binary-encounter-Bethe (BEB) theory on Hartree-Fock orbitals with an ωB97M-V threshold predicts that gaseous CoF(CO) (name: carbonylfluorocobalt) (remark: not checked against measurements) has a total electron-impact ionization cross section at 1000 eV of 2.78 Å².